Calculated properties

Q: What does WC give for Ag₅BiS₄ (Cmc2₁)?
A: The hole eff. mass (directional harmonic avg.) is 1.017 m₀.